PBE predicts that Ti2Ta3C5 (#12) has a DOS near EF (about ±0.2 eV) of 0.308 states/eV per atom.
WC predicts that TiTaSi2 (Pmmm) (on the lattice of TiVSi2) has a DOS near EF (about ±0.2 eV) of 0.509 states/eV per atom and an avg. Fermi velocity vF of 5.330 10⁵ m/s.
PW91 gives ZrTi3NbN5 (#107) (+3% equibiaxial strain in (001)) a DOS near EF (about ±0.2 eV) of 0.477 states/eV per atom.
r2SCAN gives Cd2HfZrO6 (#225) (remark: doubtful) a DOS near EF (about ±0.2 eV) of 0.024 states/eV per atom.